## SrTe$_{3}$O$_{8}$ (C2/c, No. 15)
DFT (r2SCAN) results
mean Bader charge (Sr): 1.68 e
mean Bader charge (Te): 2.77 e
mean Bader charge (O): -1.25 e

## Ba$_{5}$Y (P4/mmm, No. 123)
DFT (r2SCAN) results
mean Bader charge (Ba): 0.20 e
mean Bader charge (Y): -0.98 e